Simulation summary

Measurements on Fe (bcc, Im-3m) find a saturation moment per atom of 2.2 μB. We ran r2SCAN on hcp Fe (space group P63/mmc) and found that its net spin moment is 2.77 μB per atom.
We ran r2SCAN+rVV10 on Cu₂HgSiTe₂Se₂ (space group C2, No. 5) and found that its average volume of copper atoms by Bader partitioning is 15.9 Å³, its average volume of mercury atoms by Bader partitioning is 27.0 Å³, its average volume of silicon atoms by Bader partitioning is 13.3 Å³, its average volume of tellurium atoms by Bader partitioning is 34.0 Å³ and its average volume of selenium atoms by Bader partitioning is 29.0 Å³.
We ran r2SCAN on HfVAl6 (space group P4/mmm) and found that its Hf 5d projected DOS at the Fermi level (states/eV per Hf atom) is 0.53, its V 3d projected DOS at the Fermi level (states/eV per V atom) is 0.96 and its Al 3p projected DOS at the Fermi level (states/eV per Al atom) is 0.074.
When Ti₂NiPdCu₂In₂ (space group P4̄m2, No. 115) is calculated with r2SCAN, the electron occupation of the 3d subshell per copper atom is 9.7, the occupied Cu 3d band center relative to the Fermi level is -3.38 eV, the electron occupation of the 5s subshell per indium atom is 1.2, the occupied In 5s band center relative to the Fermi level is -6.72 eV, the electron occupation of the 5p subshell per indium atom is 2.8 and the occupied In 5p band center relative to the Fermi level is -3.24 eV.
When Ba₂Au₄SnGe₃ (space group P4̄m2, No. 115) is calculated with r2SCAN, the cell volume per atom is 23.6 Å3/atom.
We ran r2SCAN shifted to the HSE06 gap on Ba₃Bi₂(PO₄)₄ (space group C2/c, No. 15) and found that its refractive index n for 589 nm light polarised nearly normal to the b–c plane is 1.79, its refractive index at 589 nm at 3° to the c axis is 1.83 and its b-axis refractive index at 589 nm is 1.84.
When Ni₄Al₃Ge (space group R3, No. 146) is calculated with r2SCAN, the real permittivity ε′ at 633 nm is 7.4 and the ε″(633 nm) is 25.
When ZnSn(SO₄)₃ (space group R3c, No. 161) is calculated with r2SCAN + SOC, the valence-band spin-splitting energy is 0.00 meV and the CB spin splitting is 0.00 meV.
When Ba(SH)I (space group P63mc) is calculated with r2SCAN + SOC, the valence-band spin-splitting energy is 0.00 meV and the CB spin splitting is 0.00 meV.
We ran r2SCAN on TaNb2Pd (space group Cmmm) and found that its D(E_F) is 0.81 per eV per atom.
When HoPtGe₂ (space group Immm, No. 71) is calculated with r2SCAN, the reflectivity for light of wavelength 450 nm is 47 %, the reflectivity for light of wavelength 550 nm is 47 %, the reflectivity for light of wavelength 633 nm is 50 % and the reflectivity for light of wavelength 650 nm is 50 %.
When VFeCoGe (space group F4̄3m, No. 216) is calculated with r2SCAN, the mean Bader charge on vanadium atoms is 1.02 e, the mean Bader charge on iron atoms is -0.33 e, the mean Bader charge on cobalt atoms is -0.35 e and the mean Bader charge on germanium atoms is -0.34 e.
We ran r2SCAN on ScRh₄Sn₂ (space group R3̄m, No. 166) and found that its D(E_F) is 0.27 per eV per atom.
When Mg₃Ag₂Ga₃ (space group Cmcm, No. 63) is calculated with r2SCAN, the intraband plasma frequency is 5.44 eV, the RMS Fermi velocity is 8.17 ×10⁵ m/s, the bulk resistivity × electron mean free path is 14.6 ×10⁻¹⁶ Ω m², the ω_p,min is 5.02 eV, the maximum Drude plasma frequency is 6.08 eV and the ρ_0λ along the best axis is 12.6 ×10⁻¹⁶ Ω m².
When Sc₅Zr₃ (space group Cmmm, No. 65) is calculated with r2SCAN, the Sc–Zr nearest-neighbor distance is 3.16 Å, the nearest-neighbour Zr–Zr distance is 3.16 Å and the nearest-neighbour Sc–Sc distance is 3.23 Å.
We ran r2SCAN on BaAu₂(SO₄)₄ (space group C2/m, No. 12) and found that its energy separation between the two highest valence bands is 0.13 eV.
We ran r2SCAN on Nd₂Zn₅Sn (space group Cmcm, No. 63) (remark: 4f levels left out) and found that its computed band gap in the presence of spin-orbit coupling is 0.00 eV.
We ran r2SCAN+rVV10 on LiSO₃Br (space group C2/m, No. 12) and found that its electron occupation of the 3p subshell per sulfur atom is 1.5, its band center ε_3p − E_VBM of occupied S states is -6.53 eV, its electron occupation of the 4p subshell per bromine atom is 5.1, its band center ε_4p − E_VBM of occupied Br states is -1.05 eV, its electron occupation of the 2p subshell per oxygen atom is 4.9 and its band center ε_2p − E_VBM of occupied O states is -3.38 eV.
When Ti₂TaW₂Mo₄ (space group C2/m, No. 12) is calculated with r2SCAN, the modulus of rigidity is 88.4 GPa, the Young modulus is 235 GPa, the lateral contraction ratio ν is 0.33, the theoretical density is 11.9 g/cc, the incompressibility K is 227 GPa and the universal anisotropy is 0.45.
We ran r2SCAN+rVV10 on Na3TaSe3S (space group R3m) and found that its m_h* (ab plane) is 9.3 mₑ and its hole effective mass along the c axis is 8.9 mₑ.
When ThSe (Fm-3m) is measured, the band gap is 0 eV (a metal, no gap). We ran HSE06 on B2 thorium monoselenide and found that its computed band gap in the presence of spin-orbit coupling is 0.00 eV.
We ran r2SCAN on YZnIn (space group Imm2) and found that its mean Bader charge on yttrium atoms is 1.55 e, its mean Bader charge on zinc atoms is -0.64 e and its mean Bader charge on indium atoms is -0.91 e.
We ran r2SCAN on W₄Mo₅ (space group I4/mmm, No. 139) and found that its unscreened free-carrier plasma energy ħω_p is 7.60 eV, its lowest principal unscreened plasma frequency is 7.53 eV, its first (lowest) plasmon energy is 10.77 eV, its solar absorptance of an opaque sample is 36 %, its VLT (10 nm film) is 16 % and its hyperbolic spectral bandwidth Δ(ħω) is 0.00 eV.
When CaCo(SeO₄)₂ (space group R3̄, No. 148) is calculated with r2SCAN+U shifted to the HSE06 gap, the photon energy hν at the 1 per micron onset of direct absorption is 5.14 eV, the computed absorption edge offset above E_g is 0.95 eV, the photon energy hν at the 10 per micron onset of direct absorption is 5.72 eV, the α at 589 nm (direct transitions only) is 0.00 per μm and the η_max of an ideal 0.5 μm thick solar cell (direct transitions only) is 0.0 %.